{"formula": "NbWS3Se", "sg": "P2_1/m, No. 11", "case": "free-standing 2D crystal, 2-layer-thick film", "xc": "HSE06+D3(BJ)", "WF [eV]": 5.82}
{"formula": "Hf3Te2", "sg": "I4/mmm, No. 139", "case": "free-standing 2D crystal, 2-layer-thick film", "xc": "DFT-LDA", "WF [eV]": 4.24}
{"formula": "Sr2CuGe2", "case": "(010) film, about 9 Å thick (on the ordered crystal's own axes)", "xc": "hybrid DFT (HSE06)", "remark": "doubtful: this k-mesh is coarse for a metal", "WF [eV]": 2.78}
{"formula": "ScIrGa", "sg": "Pnma, No. 62", "case": "(001) face, 3.7 Å thick film", "xc": "hybrid DFT (HSE06)", "WF [eV]": 3.83}
{"formula": "CaLa2Te3", "sg": "P-3m1, No. 164", "case": "(10-10) face, 15.5 Å thick film", "xc": "hybrid DFT (HSE06)", "WF [eV]": 3.23}
{"formula": "MgSc2Se", "sg": "R-3m, No. 166", "case": "(11-20) face, 5.4 Å thick film", "xc": "hybrid DFT (HSE06)", "WF [eV]": 3.16}
{"formula": "MgY2Sc", "case": "film with its surfaces parallel to the (110) planes, thickness: approx. 7 Å", "xc": "DFT (r2SCAN)", "WF [eV]": 3.11}
{"formula": "Zr2PtSi2Ge", "sg": "Pmn2_1, No. 31", "case": "(100) face, 4.0 Å thick film", "xc": "hybrid DFT (HSE06)", "WF [eV]": 4.66}
{"formula": "ScPdSi", "case": "film with its surfaces parallel to the (11-20) planes, thickness ≈ 11 Å, indices referred to the ordered cell, Ag substituted for the outermost Pd", "xc": "HSEsol", "WF [eV]": 4.47}
{"formula": "Zr2PtGe", "sg": "P2_1/m, No. 11", "case": "(010) face, 7.8 Å thick film", "xc": "DFT-LDA", "WF [eV]": 4.10}
{"formula": "Ca2MgPt2", "sg": "Immm, No. 71", "case": "(100) face, 8.6 Å thick film", "xc": "r2SCAN+rVV10+SOC", "WF [eV]": 3.29}
{"formula": "Ta3Al2C", "sg": "P4_132, No. 213", "case": "(001) face, 7.0 Å thick film", "xc": "HISS", "WF [eV]": 4.13}
{"formula": "Ce2Ru2Al", "case": "film with its surfaces parallel to the (010) planes, ~10 Å thick, outermost Ce replaced by Lu", "xc": "hybrid DFT (HSE06)", "remark": "doubtful: the cells may differ in a second way, such as a distortion that only some of them made, so their differences needn't come from the stated change", "WF [eV]": 3.07}
{"formula": "Hf2TiSe2Te4", "case": "free-standing 2D crystal", "xc": "hybrid DFT (HSE06)", "WF [eV]": 4.96}
{"formula": "HfTaN", "sg": "P4/nmm, No. 129", "case": "(100) face, 8.2 Å thick film", "xc": "DFT (r2SCAN)", "WF [eV]": 3.42}
{"formula": "TaPtAl", "sg": "F-43m", "case": "(110) surface, 19.1 Å film", "xc": "rMS-RPBEl", "WF [eV]": 4.14}
{"formula": "Ta2WCo9", "sg": "P-3m1", "case": "(0001) surface, 18.6 Å film", "xc": "DFT (PBEsol)", "WF [eV]": 5.09}
{"formula": "Sc2Au2Zn3", "sg": "C2/m", "case": "(100) surface, 8.8 Å film", "xc": "DFT (PBEsol)", "WF [eV]": 3.72}
{"formula": "Au4InSi", "sg": "P-1, No. 2", "case": "(100) face, 8.9 Å thick film", "xc": "DFT-LDA", "remark": "doubtful: the cells may differ in a second way, such as a distortion that only some of them made, so their differences needn't come from the stated change", "WF [eV]": 4.90}
{"formula": "Rb2NbF2Br4", "sg": "C2/m, No. 12", "case": "(110) face, 5.9 Å thick film", "xc": "v2-sregTM", "remark": "doubtful: a missing or small moment may come from starting with too little spin, or none", "WF [eV]": 4.22}
{"formula": "Y2InSn2", "sg": "P4/mbm, No. 127", "case": "(100) face, 3.9 Å thick film", "xc": "r2SCAN+D3(BJ)-ATM", "WF [eV]": 4.49}
{"formula": "LiInF3", "case": "(001) film, about 13 Å thick (on the ordered crystal's own axes), with Tl for the outermost In", "xc": "HISS+SOC", "remark": "doubtful: this k-mesh is coarse for a metal", "WF [eV]": 6.51}
{"formula": "Ag8Al", "sg": "I4/mmm", "case": "(001) surface, 4.1 Å film", "xc": "SG4", "remark": "doubtful", "WF [eV]": 4.28}
{"formula": "Ta4Mo3", "sg": "C2/m", "case": "(100) surface, 15.2 Å film", "xc": "optB86b-vdW", "WF [eV]": 4.29}